Computed values

Calculations on Zr2B (space group I4/mcm) with r²SCAN yield a compression modulus of 137 GPa.
Calculations on Sn2Pd9Ta (space group P4/mmm) with r²SCAN yield a compression modulus of 180 GPa.
With r²SCAN, we obtain for Zr2MoN2 (space group P4/nmm) a compression modulus of 260 GPa.
Calculations on LuPrSe3 (space group Pnma) with r²SCAN+rVV10 yield a compression modulus of 65 GPa.
With r²SCAN+rVV10, we obtain for ScGa2 (space group Imma) a compression modulus of 93 GPa.
With r²SCAN, we obtain for GaCdAgTe3 (space group Cm) a compression modulus of 43 GPa.
Calculations on Rh15Mn16WSi16 (space group Cm) with r²SCAN yield a compression modulus of 153 GPa.
With r²SCAN+rVV10, we obtain for ZrLa3Sb5 (space group P63/mcm) a compression modulus of 66 GPa.
With r²SCAN+U, we obtain for IrNiO4 (space group Cmmm) a compression modulus of 191 GPa.
Calculations on BiPdBa (space group P-6m2) with r²SCAN yield a compression modulus of 48 GPa.
Calculations on IrW5Ta6 (space group Immm) with r²SCAN yield a compression modulus of 267 GPa.
With r²SCAN, we obtain for Cu6CaSi2 (space group P4/mmm) a compression modulus of 118 GPa.
Calculations on Cu4Li3 (space group R3) with r²SCAN yield a compression modulus of 67 GPa.
With r²SCAN, we obtain for CdOs2ZrSc2 (space group P4/mmm) a compression modulus of 121 GPa.
With r²SCAN+rVV10, we obtain for Sc5GeTe5 (space group C2/m) a compression modulus of 60 GPa.
Calculations on Be2Zr (space group P6/mmm) with r²SCAN yield a compression modulus of 123 GPa.
Calculations on CuPd4 (space group I4/mmm) with r²SCAN yield a compression modulus of 180 GPa.
Calculations on Pd7Ca3B2 (space group R-3m) with r²SCAN yield a compression modulus of 113 GPa.
With r²SCAN+U, we obtain for WTi2O6 (space group P21/c) a compression modulus of 229 GPa.
Calculations on Pb4ZrTi3O12 (space group I4mm) with r²SCAN yield a compression modulus of 81 GPa.
With r²SCAN, we obtain for MnNdO4 (space group P21/c) a compression modulus of 113 GPa.
With r²SCAN, we obtain for PdNi2 (space group I4/mmm) a compression modulus of 202 GPa.
With r²SCAN, we obtain for Ru2RbS2 (space group I4/mmm) a compression modulus of 69 GPa.
With r²SCAN, we obtain for Rh2HfSn (space group I4/mmm) a compression modulus of 197 GPa.
Calculations on Ir3YB2 (space group P6/mmm) with DFT-LDA yield a compression modulus of 280 GPa.
Calculations on PdEr4Te3 (space group Cmmm) with r²SCAN+rVV10 yield a compression modulus of 64 GPa.
With r²SCAN, we obtain for RhBe7Cd16O24 (space group P1) a compression modulus of 125 GPa.
With r²SCAN, we obtain for Pd2LiSb2 (space group P-6m2) a compression modulus of 97 GPa.
With r²SCAN, we obtain for Na2WO4 (space group Fd-3m) a compression modulus of 60 GPa.
Calculations on CrAlMgS4 (space group Imma) with r²SCAN+rVV10 yield a compression modulus of 90 GPa.
With r²SCAN+rVV10, we obtain for TmSm3O6 (space group Ia-3) a compression modulus of 149 GPa.
With r²SCAN+D4, we obtain for Bi3AsTe6 (space group R3m) a compression modulus of 28 GPa.